Calculated properties

HSE predicts that tetragonal CaN2Ti (P4/nmm, tetragonal) has a calculated band gap of 1.98 eV. GGA-PBEsol gives tetragonal Ag2LaSi2 (I4/mmm, tetragonal) a phonon-limited resistivity at 300 K of 12.8 μΩ cm. r2SCAN+rVV10 gives orthorhombic N2SnZn (Pna21, orthorhombic) a volume of 13.4 Å³ per atom. r²SCAN predicts that RaBaCu4As4 (P4/mmm) has a calculated band gap of 0.00 eV.